DFT results

Compound	Space group	Method	Near-Fermi-level density of states (DOS, window half-width ≈ 0.2 eV) [states/eV per atom]
Mo2SrSi2C	P4/mmm	SCAN	0.403